Cu3Au-type VPt3
functional: LDA
elastic stiffness constant C12: 231.7 GPa
elastic stiffness constant C44: 161.2 GPa
largest local magnetic moment (spin contribution): 1.276 Bohr magnetons
polycrystalline Poisson's ratio ν (Hill average): 0.308
polycrystalline longitudinal sound velocity: 5.007 km/s
aggregate shear-wave velocity V_S: 2.635 km/s
observed: VPt3 (phase not stated): ordered moment = 1 μB (for V, 1.7 K, atomically ordered)

MnFe2Co [I4/mmm]
functional: PBEsol
remark: doubtful
elastic stiffness constant C12: 144.5 GPa
elastic stiffness constant C13: 124.7 GPa
elastic stiffness constant C33: 305.9 GPa
elastic stiffness constant C44: 182.0 GPa
largest local magnetic moment (spin contribution): 2.243 Bohr magnetons
polycrystalline Poisson's ratio ν (Hill average): 0.203

FeAlSn [I4mm]
functional: PBEsol
elastic stiffness constant C12: 100.1 GPa
elastic stiffness constant C13: 105.3 GPa
elastic stiffness constant C33: 168.8 GPa
elastic stiffness constant C44: 91.29 GPa
largest local magnetic moment (spin contribution): 1.172 Bohr magnetons
polycrystalline Poisson's ratio ν (Hill average): 0.293

Hf2CrMn [Fm-3m]
functional: r2SCAN
elastic stiffness constant C12: 82.00 GPa
elastic stiffness constant C44: 60.91 GPa
largest local magnetic moment (spin contribution): 2.889 Bohr magnetons
polycrystalline Poisson's ratio ν (Hill average): 0.285
polycrystalline longitudinal sound velocity: 4.378 km/s
aggregate shear-wave velocity V_S: 2.400 km/s

MnRuRhGe [F-43m]
functional: LDA
elastic stiffness constant C12: 207.9 GPa
elastic stiffness constant C44: 125.0 GPa
largest local magnetic moment (spin contribution): 3.143 Bohr magnetons
MAE per atom (> 0 for easy axis): 0.000 meV atom⁻¹
K_u: 0.000 MJ/m³
orbital part of the moment on the most strongly magnetic element: 0.043 Bohr magnetons

NiPd2Co [I4/mmm]
functional: r2SCAN
remark: doubtful: it relaxed to a cell whose proportions differ from the given one's by over 8%
elastic stiffness constant C12: 106.3 GPa
elastic stiffness constant C13: 172.5 GPa
elastic stiffness constant C33: 222.4 GPa
elastic stiffness constant C44: 117.7 GPa
largest local magnetic moment (spin contribution): 2.242 Bohr magnetons
orbital part of the moment on the most strongly magnetic element: 0.093 Bohr magnetons

MgNbCo2 [Fm-3m]
functional: PBEsol
elastic stiffness constant C12: 132.0 GPa
elastic stiffness constant C44: 89.29 GPa
largest local magnetic moment (spin contribution): 0.580 Bohr magnetons
polycrystalline Poisson's ratio ν (Hill average): 0.307
polycrystalline longitudinal sound velocity: 6.106 km/s
aggregate shear-wave velocity V_S: 3.223 km/s

TiCo3 [Pm-3m], in the unit cell of ZrCo3
functional: PBEsol
elastic stiffness constant C12: 100.4 GPa
elastic stiffness constant C44: 93.35 GPa
largest local magnetic moment (spin contribution): 1.123 Bohr magnetons
polycrystalline Poisson's ratio ν (Hill average): 0.276
polycrystalline longitudinal sound velocity: 5.420 km/s
aggregate shear-wave velocity V_S: 3.017 km/s

VCd3 [Pm-3m], in the unit cell of NbCd3
functional: r2SCAN
elastic stiffness constant C12: 67.01 GPa
elastic stiffness constant C44: 42.33 GPa
largest local magnetic moment (spin contribution): 2.694 Bohr magnetons
polycrystalline Poisson's ratio ν (Hill average): 0.344
polycrystalline longitudinal sound velocity: 3.665 km/s
aggregate shear-wave velocity V_S: 1.786 km/s

Fe3Ir [P4/mmm]
functional: PBEsol
elastic stiffness constant C12: 91.57 GPa
elastic stiffness constant C13: 188.1 GPa
elastic stiffness constant C33: 301.4 GPa
elastic stiffness constant C44: 143.5 GPa
largest local magnetic moment (spin contribution): 2.671 Bohr magnetons
polycrystalline Poisson's ratio ν (Hill average): 0.304

MnFeCoNi [I-4m2]
functional: PBEsol
elastic stiffness constant C12: 183.1 GPa
elastic stiffness constant C13: 191.6 GPa
elastic stiffness constant C33: 401.3 GPa
elastic stiffness constant C44: 186.8 GPa
largest local magnetic moment (spin contribution): 1.912 Bohr magnetons
polycrystalline Poisson's ratio ν (Hill average): 0.264
observed: MnFeCoNi (Fm-3m): Poisson's ratio = 0.22 (polycrystal)

CrIr3 [Pm-3m]
functional: r2SCAN
elastic stiffness constant C12: 208.2 GPa
elastic stiffness constant C44: 261.5 GPa
largest local magnetic moment (spin contribution): 2.478 Bohr magnetons
polycrystalline Poisson's ratio ν (Hill average): 0.222
polycrystalline longitudinal sound velocity: 5.651 km/s
aggregate shear-wave velocity V_S: 3.377 km/s